Calculated properties

DFT-r2SCAN gives VMn3Sn2C2 [P3m1, trigonal] a net spin moment of 0.94 μB/atom.
r²SCAN+D3(BJ) predicts that InZn3GaSe6 [R3m, rhombohedral] has a volume of 23.6 Å^3/atom.